Calculated properties

[r²SCAN] NdBO3 [Pnma]: ΔH_f = -3.30 eV per atom
[r²SCAN] Ti2Ta2AlC3 [P6_3/mmc]: ΔH_f = -0.83 eV per atom